First-principles data

* N2_ad → 2 N_ad on Rh(111) with a preadsorbed O layer of 9.9 atoms nm⁻², surface cell area 1.01 nm²: RPBE//rev-vdW-DF2 (remark: not checked against measurements; the layer rearranges into a higher form than its reference, and a lower one may exist; the search may have missed a lower arrangement of the layer) reaction energy with each species adsorbed separately 3.09 eV
* gas-phase dissociative electron attachment e⁻ + MoMeF2 → MoMeF⁻ + F: PBE0-D3(BJ)//ωB97X-D3(BJ) (remark: not checked against measurements; a ground state's spin is unsure) reaction threshold energy from thermochemistry at 0 K 4.36 eV
* single Mo adatom on 1 ML pseudomorphic Pt/Ru(0001): transition-state theory on r2SCAN+rVV10 (remark: not checked against measurements; the added element's arrangement is assumed; only a scale, as the barrier is under 3 kT) k_hop per path along the easiest direction (T = 250 °C) 1.2e+11 s⁻¹, k_hop per path along the easiest direction (T = 400 °C) 2.2e+11 s⁻¹
* beta-Ga2O3 (C2/m), interstitial C, with the pure elements as reservoirs: rev-vdW-DF2 with HSE06 band edges (remark: a lower state may be missing; an unsure finite-size correction; not checked against measurements) formation energy (EF = Eg/2) 2.62 eV, favored charge state for the Fermi level at the gap center 4 e
* Pca2₁ Hf0.5Zr0.5O2 with 25% Ce on the cation sites, fully relaxed, one Hf12Zr12Ce8O64 SQS, uniform switching through the tetragonal P4_2/nmc structure: r2SCAN+rVV10 (remark: this method missed its lab check; real films switch at far lower fields) homogeneous-switching coercive field from the path's steepest slope, forward 5.5 MV/cm, intrinsic coercive field from the maximum slope of the switching path, backward 4.1 MV/cm
* dinickel silicide (Ni2Si) (Pnma), O at a vacancy trap on the Ni sublattice, energetically preferred Ni site, O adjacent to 2 Si and 2 Ni, includes forming the vacancy, O2 gas as the oxygen source, removed atom going to pure nickel: r2SCAN+rVV10 on rescaled r2SCAN geometries (remark: not checked against measurements) heat of solution without zero-point correction 0.11 eV, E_sol incl. r2SCAN ZPE 0.14 eV
* atom of hydrogen bound to the silicon-terminated (111) face of CoSi2 already covered with 8.1 chlorine atoms per square nanometer, surface cell area 1.12 nm²: RPBE//rev-vdW-DF2 (remark: the same calculation in rev-vdW-DF2 missed its lab check on clean surfaces; the surface itself rearranges) E_form (ref. H2(g)) -0.03 eV, change in adsorption energy relative to the clean surface (positive = weaker binding) 0.24 eV
* a-InGaZnO (In:Ga:Zn = 10:1:1), In atom (neighbours O at 2.10, 2.14, 2.14 and 2.21 Å; H at 1.80 Å; nearest metal In at 3.32 Å; 1.8 Å from the defect) at an O vacancy holding one H (charge -1; as H on metal; the missing O was bonded to 4 In; nearest metals In at 1.7 Å, In at 1.9 Å, In at 2.2 Å, In at 3.1 Å and In at 3.7 Å): r2SCAN ΔSCF (remark: not checked against measurements; a learned potential made the glass; it may ionize in a larger cell; metals trap two of the electrons, and in HSE06 such forms are almost never as stable as charge +1; without the cell's charged background, about 0.2 eV higher per unit of positive charge) In 3d chemical shift in binding energy, referenced to the average of all In sites in the defect-free film 0.16 eV
* N in an interstitial site of the Σ3 (112)[1-10] symmetrical tilt boundary in CsCl-structured IrAl, solute concentration at the boundary of 1 atom/0.88 nm²: DFT-r2SCAN (remark: not checked against measurements) Rice-Wang change in cleavage work per impurity atom (negative when embrittling), impurity at its minimum-energy site on either cleaved surface -0.99 eV, change in ideal work of separation per area, solute in its most stable free-surface site on either side -0.18 J/m^2, free-surface segregation energy ΔE_seg^FS in IrAl, relative to the solute on an interstitial bulk site, for the most stable site on either fracture surface (negative = segregation favored) -3.15 eV
* C2H4 on the clean rutile SnO2(110) surface, associative (non-dissociative) adsorption at 0.78 nm⁻²: r2SCAN+rVV10 net atoms-in-molecules (Bader) charge on the adsorbate 0.26 e, adsorption-induced vacuum level shift -0.60 eV
* clean Si(001)-(2×1), reaction PH3(g) → PH2* + H* (dissociative adsorption; PH2 goes to the Si atom and H to the Ge atom) at the two atoms of one dimer (bare Si and bare Ge), 2.36 nm² surface cell: transition-state theory on rev-vdW-DF2//r2SCAN+rVV10 (remark: r2SCAN+rVV10 missed its lab check on barriers) log₁₀ of the first-order rate constant for reaction from the adsorbed state, in s⁻¹, at 800 °C 8.8, log₁₀ of the first-order rate constant for reaction from the adsorbed state, in s⁻¹, at 1000 °C 9.4
* elementary step SiClF* → SiF* + Cl* on the Si-terminated (011) surface of MnP-type RhSi (axes b < a < c): harmonic transition-state theory on optB88-vdW//rev-vdW-DF2 (remark: the same calculation in rev-vdW-DF2 missed its lab check on barriers) base-10 logarithm of the forward reaction rate constant in s⁻¹ at 200 °C 9.0, base-10 logarithm of the forward reaction rate constant in s⁻¹ at 300 °C 9.7, base-10 logarithm of the forward reaction rate constant in s⁻¹ at 400 °C 10.2, log10 of the reverse rate constant in s⁻¹ at 300 °C, per site at unit coverages 9.6
* interstitial metal impurity, Li, in hydrogenated amorphous Si with 10 at.% H, defect charge +1, ensemble average over cells: PBEsol on r2SCAN geometries (remark: not checked against measurements; a learned potential made the glass; a saddle is unconfirmed) ΔE‡ for 10 Å migration from the lowest-energy site 0.67 eV
* reaction Ru(chd)* → Ru* + chd* on Ru/Si-terminated CsCl-type RuSi(110), chd: 1,3-cyclohexadiene: optB88-vdW//rev-vdW-DF2 (remark: this method puts whole depositions too far uphill) reaction energy with each species adsorbed separately 1.10 eV
* dissociative electron ionisation of an isolated LaFCl2 molecule giving neutral LaCl2, F⁺ and 2 outgoing electrons: PBE0-D3(BJ)//ωB97X-D3(BJ) (remark: not checked against measurements) reaction threshold energy from thermochemistry at 0 K 24.05 eV
* a free-standing (001) film of 4 cation layers cut from non-polar orthorhombic (Pbcn) ZrO2, indexed on a 5.0 × 5.6 × 5.2 Å cell, bare: r2SCAN+rVV10 (remark: not checked against measurements; the Pbcn crystal isn't quite a minimum; the film left that phase as it relaxed, and what it became depends on the search) avg. cation Bader charge, cation layer no. 1 from surface, avg. of both faces 2.60 e, avg. cation Bader charge, cation layer no. 2 from surface, avg. of both faces 2.65 e
* Cu (111), bare, reaction SiMe2(nBu)(NMe2) → C8H20NSi* + H* (by C-H scission; SiMe2(nBu)(NMe2) = butyl(dimethylamino)dimethylsilane), A = 1.48 nm², P = 10 Pa: transition-state theory on rev-vdW-DF2//r2SCAN+rVV10 (remark: this method missed its lab check on sticking probabilities; a lower path may exist; assumes that the H is carried off) log10 of the net rate per site in s⁻¹ at 150 °C, ignoring competing reactions -5.8, log10 of the net rate per site in s⁻¹ at 250 °C, ignoring competing reactions -5.3, log10 of the net rate per site in s⁻¹ at 350 °C, ignoring competing reactions -5.0, log10 of the net rate per site in s⁻¹ at 450 °C, ignoring competing reactions -4.7
* silicon carbodiimide nitride (Si2CN4) (Aea2), boron atom occupying a nitrogen lattice site (B_N), Wyckoff 8b site, 1-fold coordinated by C, mean neighbour distance 1.21 Å: r2SCAN with HSE06 band edges (remark: the carriers may be the host's own; a charge may not be stable) lower limit of the stable charge states -2 e
* bare W(110), reaction [S]* + SiH2(NEt2)2 → NEt2* + [S]SiH2(NEt2) (SiH2(NEt2)2 = bis(diethylamino)silane) at a full inhibitor layer of butanethiol (bound by BuSH → C4H9* + S* + ½ H2; 2.7 per nm²), 1.48 nm² cell, gas at 10 Pa: transition-state theory on r2SCAN+rVV10 (remark: not checked against measurements; from a constrained structure, not a true saddle; with estimated vibrations) log10 A (s⁻¹), reaction from the adsorbed state, 250 °C 11.3, log10(k/s⁻¹) from the adsorbed state at 250 °C -19.6
* Q³ α-cristobalite SiO2(101) surface (4.9 SiOH nm⁻²), band of the Si-O stretch of OH bonded to Si (mixed with the bend of OH bonded to Si; motion of the slab's own bonds; 4 modes per cell) at the reacting site before the step O-H* + HfCp(NMe2)3 → O-Hf(C5H5)(NMe2)2* + HNMe2, cell area 1.6 nm²: rev-vdW-DF2 (remark: such values missed their lab check in r2SCAN+rVV10) intensity-weighted centroid of the harmonic frequencies 886 1/cm
* parallel bilayer heterostructure with the top SnS2 layer translated over the bottom GaSe layer from AbbA BcA to AbbA CaB stacking, stacking notation starts at the bottom, capitals mark anions, common in-plane lattice imposed on the layers: r2SCAN+rVV10 (remark: not checked against measurements; the shear stress is rough) peak interlayer shear stress (out of AbbA BcA stacking) 326 MPa
* an isolated pair of neutral Sb and Cs atoms, lowest electronic state found, spin-unrestricted: scalar-relativistic r2SCAN ⟨S²⟩ value at R = 0.35 Å 0.00, ⟨S²⟩ value at R = 0.4 Å 0.84, ⟨S²⟩ value at R = 0.45 Å 0.00, ⟨S²⟩ value at R = 0.5 Å 0.00, ⟨S²⟩ value at R = 0.6 Å 1.00, ⟨S²⟩ value at R = 0.7 Å 2.01
* TaNiB2 (Pnma), structure optimized with r2SCAN, axes chosen so that c > a > b: LAK G/A (ballistic) across (001) 0.193 ×10¹⁵ S/m², G/A (ballistic) across (100) 0.449 ×10¹⁵ S/m², G/A (ballistic) across (010) 0.368 ×10¹⁵ S/m², G/A (ballistic) across (110) 0.360 ×10¹⁵ S/m², G/A (ballistic) across (101) 0.384 ×10¹⁵ S/m², G/A (ballistic) across (011) 0.351 ×10¹⁵ S/m²
* α-aluminum(III) oxide (R-3c), calcium atom occupying an aluminum lattice site (Ca_Al), net magnetization 3 μB (q = +2), 2 μB (q = +1): DD-r2SCAN (remark: the spin is unsure; such values missed their lab check) Franck–Condon energy EFC in final charge state +2, from the ground-state geometry of initial charge state +1 1.46 eV, SHR in charge state +2, from the geometry of charge state +1 27, effective phonon energy ħΩ in charge state +2, along the +2/+1 configuration coordinate 45 meV, Franck–Condon energy EFC in final charge state +1, from the ground-state geometry of initial charge state +2 1.91 eV, SHR in charge state +1, from the geometry of charge state +2 33, effective phonon energy ħΩ in charge state +1, along the +2/+1 configuration coordinate 51 meV